Calculated properties

With DFT-HSE06, we obtain for magnesium at the indium position in trigonal CoPdAu2In [P3m1] (1 in 6) a ΔE_sub of -0.3 eV.

With DFT-r2SCAN, we obtain for a (010)-oriented surface of orthorhombic WRhPt [Imm2] (9.7 Å film) a vacuum work function of 4.9 eV.

Calculations on tetragonal ZrV2B2 [I4/mmm] with PET-OMat-S (machine-learned potential) yield a wavenumber of the lowest-lying optical phonon at the Brillouin zone centre (negative if imaginary) of 206.5 cm⁻¹.

With DFT (LDA), we obtain for hexagonal VIr3 [P63/mmc] a near-Fermi-level density of states (DOS, window half-width ≈ 0.4 eV) of 0.509 states/eV per atom.

With DFT-HSE06, we obtain for a neutral tin-on-tellurium antisite defect in orthorhombic SrSnSeTe [Pmm2] (32-atom cell) a highest spin magnetic moment among all atomic sites of 0.485 μ_B.

With GAM, we obtain for orthorhombic ordered Hf0.5Ti0.5Se2 [Imma] (remark: doubtful: it includes the strain energy of another functional's geometry) an enthalpy of formation of -0.7 eV/atom.

Calculations on a (311)-oriented surface of cubic IrPt3 [Pm-3m] (11.7 Å film) with HSEsol yield a near-Fermi-level density of states (DOS, window half-width ≈ 0.2 eV) of 0.892 states/eV per atom.

Calculations on a (001)-oriented surface of triclinic Fe4PdNi7 [P-1] (18.4 Å film) with WC (remark: doubtful: it includes the strain energy of another functional's geometry) yield a surface energy of 2.8 J/m².

With DFT-PBEsol, we obtain for Zr4CrZn3 [P4/mmm] a bulk modulus of 122 GPa.

With DFT-HSE06, we obtain for Sc substituting for Cu (site 1 of 2) in Cu2ZnSnS4 [I-4] (1 in 8) (remark: doubtful: it includes the strain energy of another functional's geometry) a ΔE_sub of -0.6 eV.

With DFT-PBEsol, we obtain for a neutral vacant palladium site in tetragonal Sc3PdAg2 [P4/mmm] (24-atom cell, from the pure elements) a formation energy of 2.5 eV.

Calculations on a (001)-oriented surface of orthorhombic SrCa2Te3 [Immm] (6.8 Å film) with r²SCAN+D3(BJ) yield an EA of 3.0 eV.